First-principles data

Within r2SCAN+rVV10, Te incorporated on the Se sublattice (TeSe) in cristobalite-like germanium(IV) selenide (I-42d, #122) is found to have a net atomic charge of Te from Bader analysis, defect charge state 0 of -0.14 e and a net atomic charge of Te from Bader analysis, defect charge state -2 of -0.09 e.